DFT results

formula; space group; theory; result; experiment
Rb6Ta5V5O28; Pm; r2SCAN; "density 5.73 g/cm³; energy above competing phases 21 meV/atom; cohesive energy 6.09 eV/atom"; -
YAg5Te4; P2/c; r2SCAN+rVV10; "density 7.32 g/cm³; energy above competing phases 41 meV/atom; cohesive energy 3.44 eV/atom"; -
Ge1 Mg2 Rh1; P6_3/mmc; LDA; "density 5.61 g/cm³; energy above competing phases -28 meV/atom; states at Fermi level 0.27 per eV per atom"; -
Ti4Hg4Zn3; I4/mmm; r2SCAN; "density 9.76 g/cm³; energy above competing phases 72 meV/atom; cohesive energy 2.38 eV/atom; states at Fermi level 0.46 per eV per atom"; -
BaSrZrNbO6; F-43m; r2SCAN; "density 5.99 g/cm³; energy above competing phases 42 meV/atom; cohesive energy 6.61 eV/atom; states at Fermi level 0.22 per eV per atom"; -
O7 Pb1 V2; P-31c; r2SCAN+U; "density 3.96 g/cm³; energy above competing phases 32 meV/atom"; -
Ca4 O2 Sn1; Pnma; r2SCAN; "density 3.25 g/cm³; energy above competing phases 288 meV/atom; cohesive energy 4.39 eV/atom; states at Fermi level 0.27 per eV per atom"; -
Bi4Se5S; C2/m; r2SCAN+rVV10; "density 7.08 g/cm³; cohesive energy 3.04 eV/atom"; -
Cl1 Cu2 Hf4 Li1 P2 Se2 Si4; I4/mmm; r2SCAN+rVV10; "density 7.51 g/cm³; cohesive energy 5.39 eV/atom; states at Fermi level 0.161 per eV per atom"; -
MgPt3Sn5; Imm2; r2SCAN; "density 10.14 g/cm³; energy above competing phases 6 meV/atom; cohesive energy 4.47 eV/atom; states at Fermi level 0.30 per eV per atom"; -
N6 Pb2 Sc7; P6_3/mmc; r2SCAN+rVV10; "density 6.37 g/cm³; energy above competing phases 48 meV/atom; cohesive energy 6.13 eV/atom; states at Fermi level 0.33 per eV per atom"; -
GeAs2Te4; R3m; rev-vdW-DF2; "density 6.25 g/cm³; energy above competing phases -3 meV/atom; states at Fermi level 0.00 per eV per atom"; GeAs2Te4 (trigonal, R-3m): density = 6.26 g/cm³ (X-ray density)